Task: estimate the HSE06@PBE result for the (001) surface of SnS2 (Fd-3m) (7.9 Å film).
Answer: calculated minimum direct band gap 1.825 eV
Experimentally, bulk SnS2 (CdI2 type (C6), P-3m1) has a smallest direct gap of 2.88 eV (direct transition, optical absorption).

Q: What does PBE give for a CaF2-type CoSi2(111) slab (d_slab = 6.2 Å)?
A: The workfunction is 5.13 eV.
Measurements on CoSi2 (Fm-3m) find a work function of 4.55 eV (polycrystal).

Q: What does PET-OMat-S (machine-learned potential) give for an ultrathin sheet of Janus SnSSe (P3m1) (1L nanosheet) (remark: doubtful: it includes the strain energy of another functional's geometry)?
A: The ΔE_f is -0.35 eV atom⁻¹.

Q: What does PBE0 give for V(Ge)^0 in GeBi2Te4 (R3m) (28-atom supercell)?
A: The calculated energy of the lowest unoccupied state relative to the highest occupied state is 0.622 eV.